crystal & symmetry & system & observed & method & result \\
\hline
CoNiGeSi & Pmc2$_1$, No. 26 & - & - & DFT-PBEsol & cell parameter a 3.218 Å; b lattice parameter 5.821 Å; unit cell dimension c 5.233 Å; density 7.398 g/cm³; nearest-neighbor distance averaged over all atoms 2.283 Å; minimum nearest-neighbour distance 2.270 Å \\
stishovite (SiO2) & P42/mnm & - & a = 4.179, c = 2.665 Å (stishovite, 298 K, X-ray diffraction) & DFT-PBEsol & cell parameter a 4.196 Å; unit cell dimension c 2.679 Å \\
L11 PtCo & - & - & PtCo (P4/mmm): density = 15.5 g/cm³ (equiatomic permanent-magnet alloy) & DFT-PBE & cell parameter a 2.704 Å; unit cell dimension c 12.90 Å; density 15.49 g/cm³; nearest-neighbor distance averaged over all atoms 2.657 Å; minimum nearest-neighbour distance 2.657 Å \\
lead titanium oxide PbTiO$_3$ & Pm, No. 6 & substitutional gallium on the lead site, 1 in 6 & - & DFT-PBE & cell parameter a 3.826 Å; b lattice parameter 3.823 Å; unit cell dimension c 4.815 Å; average bond length at the dopant site (4 nearest neighbors) 2.048 Å; atomic volume change ΔΩ/Ω$_0$ 0.217 % \\